formula & symmetry & functional & result \\
\hline
ZrPb8S & #156 & r2SCAN meta-GGA & largest atomic moment 0.16 μB; magnetisation 0.01 T; size of the spin polarisation at Fermi level 0.0 %; lead of parallel spins over the best other order 16 meV per magnetic atom \\
LiAlVO4 & #74 & r2SCAN meta-GGA & energy of formation -2.79 eV/atom \\
K2Li4S3 & #139 & r2SCAN+rVV10 & energy of formation -1.45 eV/atom \\
Ba2Mn3As4 & #38 & r2SCAN meta-GGA & largest atomic moment 3.96 μB; magnetisation 0.00 T; lead of parallel spins over the best other order -436 meV per magnetic atom \\